Calculated properties

| compound | space group | system | method | theoretical smallest direct gap [eV] |
|---|---|---|---|---|
| RbMgSbBr6 | P312, No. 149 | - | HSE06 | 3.847 |
| Cu2B2S3Se | C2, No. 5 | -1% equibiaxial strain in (001) | HSE06 | 2.554 |